Within r2SCAN shifted to the HSE06 gap+SOC, hexagonal RbLuTe₂ (space group P6₃/mmc, No. 194) is found to have a long-wavelength refractive index of 2.48, an ε_∞ of 6.14, an index of refraction n for 589 nm light of 2.75, a zero-frequency electronic birefringence Δn(0) of 0.135, a Δn(589 nm) of 0.237 and a threshold energy for direct absorption of 1 per micrometer of 2.76 eV. Within r2SCAN shifted to the HSE06 gap, cubic LiAgTe (space group F-43m, No. 216) is found to have a long-wavelength refractive index of 2.68, an ε_∞ of 7.19, an index of refraction n for 589 nm light of 3.00, a threshold energy for direct absorption of 1 per micrometer of 1.65 eV, a calculated absorption onset relative to the band gap of 0.03 eV and a threshold energy for direct absorption of 10 per micrometer of 2.69 eV. Within r2SCAN+rVV10 shifted to the HSE06 gap, triclinic C₂₂H₄₂ (space group P-1, No. 2) is found to have a long-wavelength refractive index of 1.63, an ε_∞ of 2.65, an index of refraction n for 589 nm light of 1.65, a zero-frequency electronic birefringence Δn(0) of 0.102, a Δn(589 nm) of 0.115 and an Abbe value of 50. Within r2SCAN shifted to the HSE06 gap+SOC, monoclinic BiScS₃ (space group P2₁/m, No. 11) is found to have a long-wavelength refractive index of 2.92, an ε_∞ of 8.54, an index of refraction n for 589 nm light of 3.34, a zero-frequency electronic birefringence Δn(0) of 0.297, a Δn(589 nm) of 0.480 and a threshold energy for direct absorption of 1 per micrometer of 1.83 eV. tetragonal NH₄(HCl)₄Cl (space group I4₁/a, No. 88) was studied in r2SCAN+rVV10 shifted to the HSE06 gap, where its long-wavelength refractive index equals 1.54, its ε_∞ equals 2.38, its index of refraction n for 589 nm light equals 1.56, its zero-frequency electronic birefringence Δn(0) equals 0.004, its Δn(589 nm) equals 0.004 and its Abbe value equals 49. orthorhombic NaCaPO₄ (space group Cmcm, No. 63) was studied in r2SCAN shifted to the HSE06 gap, where its long-wavelength refractive index equals 1.60, its ε_∞ equals 2.56, its index of refraction n for 589 nm light equals 1.61, its zero-frequency electronic birefringence Δn(0) equals 0.019, its Δn(589 nm) equals 0.019 and its Abbe value equals 73. Within r2SCAN shifted to the HSE06 gap, Zr3O3N2 (space group Cmcm) is found to have a long-wavelength refractive index of 2.25, an ε_∞ of 5.05, an index of refraction n for 589 nm light of 2.32, a zero-frequency electronic birefringence Δn(0) of 0.154, a Δn(589 nm) of 0.189 and an Abbe value of 23. Within r2SCAN+rVV10 shifted to the HSE06 gap, tetragonal FrMg₄Bi₂Sb (space group P4/mmm, No. 123) is found to have a long-wavelength refractive index of 3.05, an ε_∞ of 9.31, an index of refraction n for 589 nm light of 3.69, a zero-frequency electronic birefringence Δn(0) of 0.000, a Δn(589 nm) of 0.037 and a threshold energy for direct absorption of 1 per micrometer of 1.67 eV. orthorhombic AgScSnSe₃ (space group Cmcm, No. 63) was studied in r2SCAN shifted to the HSE06 gap, where its long-wavelength refractive index equals 3.30, its ε_∞ equals 10.9, its index of refraction n for 589 nm light equals 4.56, its zero-frequency electronic birefringence Δn(0) equals 0.146, its Δn(589 nm) equals 0.744 and its threshold energy for direct absorption of 1 per micrometer equals 1.82 eV. Tl2PuGeSe4 (space group P2/m) was studied in r2SCAN+rVV10 shifted to the HSE06 gap, where its long-wavelength refractive index equals 3.92, its ε_∞ equals 15.4, its index of refraction n for 589 nm light equals 3.83, its zero-frequency electronic birefringence Δn(0) equals 0.429, its Δn(589 nm) equals 0.521 and its threshold energy for direct absorption of 1 per micrometer equals 0.46 eV. Within r2SCAN+rVV10 shifted to the HSE06 gap, rhombohedral RbTlGa₂Br₈ (space group R-3, No. 148) is found to have a long-wavelength refractive index of 1.85, an ε_∞ of 3.44, an index of refraction n for 589 nm light of 1.90, a zero-frequency electronic birefringence Δn(0) of 0.016, a Δn(589 nm) of 0.020 and an Abbe value of 25. Within r2SCAN+rVV10 shifted to the HSE06 gap, tetragonal Cs₄Ca₃Cl₁₀ (space group I4/mmm, No. 139) is found to have a long-wavelength refractive index of 1.64, an ε_∞ of 2.70, an index of refraction n for 589 nm light of 1.66, a zero-frequency electronic birefringence Δn(0) of 0.003, a Δn(589 nm) of 0.003 and an Abbe value of 48. monoclinic CsInPu₂Cl₈ (space group P2/m, No. 10) was studied in r2SCAN+rVV10 shifted to the HSE06 gap, where its long-wavelength refractive index equals 1.72, its ε_∞ equals 2.96, its index of refraction n for 589 nm light equals 1.75, its zero-frequency electronic birefringence Δn(0) equals 0.108, its Δn(589 nm) equals 0.119 and its Abbe value equals 36. Within r2SCAN shifted to the HSE06 gap, orthorhombic AgAlSnSe₄ (space group Imma, No. 74) is found to have a long-wavelength refractive index of 3.07, an ε_∞ of 9.42, an index of refraction n for 589 nm light of 2.97, a zero-frequency electronic birefringence Δn(0) of 0.069, a Δn(589 nm) of 0.223 and a threshold energy for direct absorption of 1 per micrometer of 0.78 eV. Within r2SCAN shifted to the HSE06 gap, monoclinic Y(CN₂)F (space group P2₁/m, No. 11) is found to have a long-wavelength refractive index of 1.96, an ε_∞ of 3.85, an index of refraction n for 589 nm light of 2.01, a zero-frequency electronic birefringence Δn(0) of 0.592, a Δn(589 nm) of 0.648 and an Abbe value of 31. monoclinic MgV₃O₉ (space group C2/c, No. 15) was studied in r2SCAN shifted to the HSE06 gap, where its long-wavelength refractive index equals 2.67, its ε_∞ equals 7.14, its index of refraction n for 589 nm light equals 1.22, its zero-frequency electronic birefringence Δn(0) equals 1.441, its Δn(589 nm) equals 1.512 and its threshold energy for direct absorption of 1 per micrometer equals 1.17 eV. Within r2SCAN shifted to the HSE06 gap, 8H-ZnS (space group P63mc) is found to have a long-wavelength refractive index of 2.28, an ε_∞ of 5.21, an index of refraction n for 589 nm light of 2.37, a zero-frequency electronic birefringence Δn(0) of 0.004, a Δn(589 nm) of 0.005 and an Abbe value of 20. When ZnS (phase not stated) is measured, the refractive index is 2.26 (at 3000 nm) and the electronic permittivity is 5.13. When ZnS (wurtzite, P63mc) is measured, the size of the birefringence is 0.004 (single crystal, at 1400 nm). monoclinic K₂CaCu₂Br₆ (space group C2/m, No. 12) was studied in r2SCAN+rVV10 shifted to the HSE06 gap, where its long-wavelength refractive index equals 1.78, its ε_∞ equals 3.17, its index of refraction n for 589 nm light equals 1.82, its zero-frequency electronic birefringence Δn(0) equals 0.047, its Δn(589 nm) equals 0.047 and its Abbe value equals 26. Within r2SCAN shifted to the HSE06 gap, trigonal AgMgGaF₆ (space group P-31c, No. 163) is found to have a long-wavelength refractive index of 1.46, an ε_∞ of 2.13, an index of refraction n for 589 nm light of 1.47, a zero-frequency electronic birefringence Δn(0) of 0.006, a Δn(589 nm) of 0.006 and an Abbe value of 78. rhombohedral TlH₃F₄ (space group R-3c, No. 167) was studied in r2SCAN shifted to the HSE06 gap, where its long-wavelength refractive index equals 1.53, its ε_∞ equals 2.35, its index of refraction n for 589 nm light equals 1.55, its zero-frequency electronic birefringence Δn(0) equals 0.020, its Δn(589 nm) equals 0.018 and its Abbe value equals 43. orthorhombic CaCdSiO₄ (space group Pnma, No. 62) was studied in r2SCAN shifted to the HSE06 gap, where its long-wavelength refractive index equals 1.73, its ε_∞ equals 2.99, its index of refraction n for 589 nm light equals 1.75, its zero-frequency electronic birefringence Δn(0) equals 0.027, its Δn(589 nm) equals 0.028 and its Abbe value equals 49. hexagonal Ba₂CuZn₂P₃ (space group P6₃/mmc, No. 194) was studied in r2SCAN shifted to the HSE06 gap, where its long-wavelength refractive index equals 3.16, its ε_∞ equals 9.97, its index of refraction n for 589 nm light equals 3.97, its zero-frequency electronic birefringence Δn(0) equals 0.130, its Δn(589 nm) equals 0.203 and its threshold energy for direct absorption of 1 per micrometer equals 1.83 eV. Within r2SCAN shifted to the HSE06 gap+SOC, orthorhombic NaAgPbBr₄ (space group Imma, No. 74) is found to have a long-wavelength refractive index of 2.04, an ε_∞ of 4.15, an index of refraction n for 589 nm light of 2.14, a zero-frequency electronic birefringence Δn(0) of 0.039, a Δn(589 nm) of 0.040 and an Abbe value of 13. Within r2SCAN+rVV10 shifted to the HSE06 gap, C12OBr10 (space group P-1) is found to have a long-wavelength refractive index of 1.95, an ε_∞ of 3.79, an index of refraction n for 589 nm light of 2.01, a zero-frequency electronic birefringence Δn(0) of 0.254, a Δn(589 nm) of 0.285 and an Abbe value of 20. rhombohedral Mn₂InCr₃Se₈ (space group R-3m, No. 166) was studied in r2SCAN shifted to the HSE06 gap, where its long-wavelength refractive index equals 2.99, its ε_∞ equals 8.97, its index of refraction n for 589 nm light equals 3.77, its zero-frequency electronic birefringence Δn(0) equals 0.013, its Δn(589 nm) equals 0.016 and its threshold energy for direct absorption of 1 per micrometer equals 1.68 eV. monoclinic TaIrSe₄ (space group Cm, No. 8) was studied in r2SCAN+rVV10 shifted to the HSE06 gap, where its long-wavelength refractive index equals 3.59, its ε_∞ equals 12.9, its index of refraction n for 589 nm light equals 3.69, its zero-frequency electronic birefringence Δn(0) equals 0.922, its Δn(589 nm) equals 0.872 and its threshold energy for direct absorption of 1 per micrometer equals 1.06 eV. Tl2VBrCl5 (space group Imm2) was studied in r2SCAN+U+rVV10 shifted to the HSE06 gap, where its long-wavelength refractive index equals 2.22, its ε_∞ equals 4.92, its index of refraction n for 589 nm light equals 2.47, its zero-frequency electronic birefringence Δn(0) equals 0.066, its Δn(589 nm) equals 0.106 and its threshold energy for direct absorption of 1 per micrometer equals 2.32 eV. Within r2SCAN+rVV10 shifted to the HSE06 gap, monoclinic C₁₃H₁₄ClNO₂S₂ (space group P2₁, No. 4) is found to have a long-wavelength refractive index of 1.76, an ε_∞ of 3.11, an index of refraction n for 589 nm light of 1.81, a zero-frequency electronic birefringence Δn(0) of 0.186, a Δn(589 nm) of 0.219 and an Abbe value of 20. Within r2SCAN shifted to the HSE06 gap, triclinic V₉S₈ (space group P1, No. 1) is found to have a long-wavelength refractive index of 4.42, an ε_∞ of 19.5, an index of refraction n for 589 nm light of 3.82, a zero-frequency electronic birefringence Δn(0) of 1.163, a Δn(589 nm) of 0.087 and a threshold energy for direct absorption of 1 per micrometer of 0.78 eV. cubic Y₃Bi₅O₁₂ (space group I-43m, No. 217) was studied in r2SCAN shifted to the HSE06 gap, where its long-wavelength refractive index equals 2.18, its ε_∞ equals 4.73, its index of refraction n for 589 nm light equals 2.26, its Abbe value equals 18, its threshold energy for direct absorption of 1 per micrometer equals 3.89 eV and its calculated absorption onset relative to the band gap equals 0.00 eV. Within r2SCAN shifted to the HSE06 gap, trigonal Li₃PrAs₂ (space group P-3m1, No. 164) is found to have a long-wavelength refractive index of 3.39, an ε_∞ of 11.5, an index of refraction n for 589 nm light of 3.73, a zero-frequency electronic birefringence Δn(0) of 0.027, a Δn(589 nm) of 0.850 and a threshold energy for direct absorption of 1 per micrometer of 1.29 eV. Within r2SCAN shifted to the HSE06 gap, orthorhombic SrCa₂S₃ (space group Immm, No. 71) is found to have a long-wavelength refractive index of 2.10, an ε_∞ of 4.43, an index of refraction n for 589 nm light of 2.18, a zero-frequency electronic birefringence Δn(0) of 0.002, a Δn(589 nm) of 0.003 and an Abbe value of 19.